DFT results

r²SCAN gives rhombohedral K₂VTe₃O₁₂ (R3̄m, rhombohedral) a ⟨q_Bader⟩(K) of 0.92 e, a ⟨q_Bader⟩(V) of 2.28 e, a ⟨q_Bader⟩(Te) of 3.48 e and a ⟨q_Bader⟩(O) of -1.21 e. r²SCAN gives tetragonal TiZnAl₂ (P4/mmm, tetragonal) a ⟨q_Bader⟩(Ti) of 0.98 e, a ⟨q_Bader⟩(Zn) of -0.94 e and a ⟨q_Bader⟩(Al) of -0.02 e. r²SCAN gives monoclinic FeCuSb₄ (P2/m, monoclinic) a ⟨q_Bader⟩(Fe) of 0.06 e, a ⟨q_Bader⟩(Cu) of -0.11 e and a ⟨q_Bader⟩(Sb) of 0.01 e. r2SCAN+rVV10 gives Cs3K3HgCl8 (R-3m) a ⟨q_Bader⟩(Cs) of 0.86 e, a ⟨q_Bader⟩(K) of 0.86 e, a ⟨q_Bader⟩(Hg) of 0.96 e and a ⟨q_Bader⟩(Cl) of -0.76 e.